Calculated properties

Compound; Symmetry; Theory; Static k value
ordered Sn0.25Si0.75C; P-43m; PBEsol; 11.6
MgZnO2; I-42d; PBE; 7.7